r²SCAN gives a (010) slab of Sn7Y3 (space group Cmmm) (13.1 Å thick) a density of states within about 0.2 eV of the Fermi energy of 0.603 states/eV per atom. HSE03 gives Sc3CP (space group Cmcm) a density of states within about 0.2 eV of the Fermi energy of 0.602 states/eV per atom. PBEsol predicts that a (10-11) slab of SnFe3Ge (space group R-3m) (12.7 Å thick) has a density of states within about 0.2 eV of the Fermi energy of 0.717 states/eV per atom, an electron spin polarization in an energy window around EF of -3.72 % and a maximum atom-resolved spin moment of 2.184 Bohr magnetons. PBEsol gives Zn3Sb2 (trizinc diantimonide) (space group P-1) a density of states within about 0.2 eV of the Fermi energy of 0.041 states/eV per atom. HSE06 gives a (100) slab of Ag3Te (space group I4/mmm) (10.7 Å thick) a density of states within about 0.2 eV of the Fermi energy of 0.119 states/eV per atom. HSE06 predicts that a (010) film of Au4PdSc (film thickness ~9 Å, plane indexed on the ordered lattice, Zn replacing the outermost Au atoms) has a density of states within about 0.2 eV of the Fermi energy of 0.394 states/eV per atom. r2SCAN+SOC gives the (100) surface of Ta3Mo (space group Pmma) (4.6 Å film) a density of states within about 0.2 eV of the Fermi energy of 1.238 states/eV per atom. r2SCAN+D3(BJ) predicts that the (110) surface of ScPdAuZn (space group F-43m) (9.0 Å film) (remark: doubtful: the k-mesh, or the interpolation on it, may be too coarse) has a density of states within about 0.2 eV of the Fermi energy of 0.476 states/eV per atom. WC gives the (110) surface of Co4Zn (space group I4/m) (3.9 Å film) a density of states within about 0.2 eV of the Fermi energy of 1.181 states/eV per atom, an electron spin polarization in an energy window around EF of -74.22 % and a maximum atom-resolved spin moment of 1.803 Bohr magnetons. optB86b-vdW gives a (100) slab of SnTe5 (space group P2/m) (16.4 Å thick) a density of states within about 0.2 eV of the Fermi energy of 0.748 states/eV per atom. optPBE-vdW predicts that a (10-11) slab of Sn4AuPd2 (space group R-3m) (11.2 Å thick) has a density of states within about 0.2 eV of the Fermi energy of 0.328 states/eV per atom. r2SCAN+SOC gives GaCu2Y2 (space group Immm) a density of states within about 0.2 eV of the Fermi energy of 0.757 states/eV per atom. PBEsol predicts that a (110) slab of Co5Fe4 (space group I4/mmm) (11.9 Å thick) has a density of states within about 0.2 eV of the Fermi energy of 0.866 states/eV per atom, an electron spin polarization in an energy window around EF of -63.39 % and a maximum atom-resolved spin moment of 2.873 Bohr magnetons. HLE17 gives a sheet of ZrNb2Te6 (space group C2/m) (1 layer) (remark: doubtful: the cells may differ in a second way, such as a distortion that only some of them made, so their differences needn't come from the stated change) a density of states within about 0.2 eV of the Fermi energy of 0.764 states/eV per atom. PBEsol gives a (100) slab of ScSrAs (space group I4/mmm) (4.4 Å thick) a density of states within about 0.2 eV of the Fermi energy of 1.924 states/eV per atom. BEEF-vdW gives a (001) slab of ZnAg6Au5 (space group Immm) (6.0 Å thick) (remark: doubtful) a density of states within about 0.2 eV of the Fermi energy of 0.328 states/eV per atom.